Simulation summary

formula  space group  case  theory  result  lab value
Ge2S3  C2/m  -  SCAN  electronic DOS in a window of about ±0.2 eV centered on the Fermi energy 0.306 states/eV per atom  -
MgZrCu  P4/nmm  in the unit cell of MgZrAg  AM05  electronic DOS in a window of about ±0.2 eV centered on the Fermi energy 0.472 states/eV per atom  -
Hf2ZrVN2  Pm  on the lattice of Hf2TiVN2  rMS-RPBEl  electronic DOS in a window of about ±0.2 eV centered on the Fermi energy 0.410 states/eV per atom  -
Ti2PdAu  Fm-3m  on the lattice of Sc2PdAu  HSE12s  electronic DOS in a window of about ±0.2 eV centered on the Fermi energy 0.437 states/eV per atom; spin polarization near EF -19.06 %; highest spin magnetic moment among all atomic sites 1.377 μ_B  -
Ga2AlN2As  P3m1  -  HSE06  electronic DOS in a window of about ±0.2 eV centered on the Fermi energy 0.094 states/eV per atom  -
rutile-type ruthenium dioxide  -  +3% biaxial strain parallel to (110), zero out-of-plane strain  PBEsol  electronic DOS in a window of about ±0.2 eV centered on the Fermi energy 0.629 states/eV per atom; orientationally averaged unscreened plasma frequency 3.374 eV; orientation-averaged ρλ product 12.64 10⁻¹⁶ Ω m²; total energy per atom referenced to zero strain 40.48 meV per atom; average of the two in-plane principal stresses (tension taken as positive) 19.45 GPa  unstrained RuO2 (P42/mnm): plasma energy 5.22 eV (Drude term of Drude-Lorentz fit, bulk)
ZrMoS2Te2  P-6m2  -  MVS  electronic DOS in a window of about ±0.2 eV centered on the Fermi energy 0.529 states/eV per atom; highest spin magnetic moment among all atomic sites 0.007 μ_B  -
CaNiGe  P4/nmm  -  LDA  electronic DOS in a window of about ±0.2 eV centered on the Fermi energy 0.724 states/eV per atom  -